First-principles data

ordered In₀.₄Al₀.₆As₀.₂Sb₀.₈ in Imm2, orthorhombic
functional: DFT-PBE
hole conductivity effective mass (directional harmonic mean): 0.071 m_0